According to r2SCAN+rVV10, In2Sn(111) [C2/m] (remark: perhaps lowered by a distortion) has a surface formation energy of 0.52 J/m^2.
At the DFT (r2SCAN) level, the (10-14) surface of Bi10Te3 [R-3m] shows a surface formation energy of 0.35 J/m^2.
At the r2SCAN+rVV10 level, the (021) surface of Cu2SiSe3 [Cc] (remark: may be polar) shows a surface formation energy of 0.58 J/m^2.
At the DFT (r2SCAN) level, orthorhombic perovskite NdScO3(100) shows a surface formation energy of 1.36 J/m^2.